First-principles data

When LaFeN₂ in P4/mmm, No. 123 is calculated with DFT-r2SCAN, the largest local moment is 2.28 μ_B, the magnetization is 0.00 T, the unsigned degree of spin polarisation at EF is 0.0 % and the lowest energy among non-FM spin configurations, referenced to FM is -212.2 meV per magnetic atom.
When Gd2SnO2Br4 in P-3m1 is calculated with r²SCAN+rVV10, the largest local moment is 6.85 μ_B, the magnetization is 0.00 T and the lowest energy among non-FM spin configurations, referenced to FM is -4 meV per magnetic atom.